At the transition-state theory on HSE06-D3(BJ)//r2SCAN+rVV10 level, the reaction O-H* + SiMe2(nOct)(NMe2) → O-SiMe2(nOct)* + HNMe2 (SiMe2(nOct)(NMe2) = (dimethylamino)dimethyl(octyl)silane) on amorphous HfO2 with 6.7 OH per nm² (2.39 nm² cell, gas at 10 Pa) (remark: r2SCAN+rVV10 missed its lab check on sticking probabilities; a lower path may exist; one patch of a glass that a learned potential made) shows a log10 k_r (reverse reaction, k_r in s⁻¹) at 250 °C of -6.3 and a log10 γ (γ = reaction probability per collision) at 250 °C of -7.9.

According to rev-vdW-DF2//r2SCAN+rVV10, the reaction O-H* + Hf(MeCp)2Me(OMe) → O-Hf(MeCp)2(OMe)* + CH4 (Hf(MeCp)2Me(OMe) = methoxo(methyl)bis(methylcyclopentadienyl)hafnium) on SiO2 (amorphous, dried, strained exposed Si, 1.4 free OH/nm²) (A = 1.45 nm² per cell) (remark: r2SCAN+rVV10 missed its lab check on barriers; one patch of a glass that a learned potential made; the slab has a lower form) has a reaction barrier from the adsorbed state of 1.60 eV and an apparent activation energy relative to the separated reactants of -0.22 eV.

According to r2SCAN+rVV10, tricarbonyl(trimethylenemethane)ruthenium adsorbed on a full inhibitor layer of (dimethylamino)trimethylsilane (bound by SiMe3(NMe2) → SiMe3(NMe2)*; 0.9 per nm²) on a-Al2O3 surface covered with fluorine at 7.2 atoms/nm² (A = 1.11 nm² per cell) (remark: not checked against measurements; one patch of a glass that a learned potential made; the slab has a lower form) has an energy change on adsorption of the intact molecule (negative if bound) of -0.90 eV.

At the transition-state theory on rev-vdW-DF2//r2SCAN+rVV10 level, the reaction HfCl4 → HfCl3* + Cl* at a full inhibitor layer of benzenethiol (bound by PhSH → C6H5S* + ½ H2; 1.9 per nm²), less one molecule per cell, on bare Ru(0001) (1.57 nm² cell, gas at 10 Pa) (remark: not checked against measurements; the product can fall back, so it assumes a further step that takes 1 s; with estimated vibrations) shows a log10 of the net rate per site in s⁻¹ at 150 °C, ignoring competing reactions of -1.6, a log10 of the net rate per site in s⁻¹ at 250 °C, ignoring competing reactions of -1.2 and a log10 of the net rate per site in s⁻¹ at 350 °C, ignoring competing reactions of -0.9.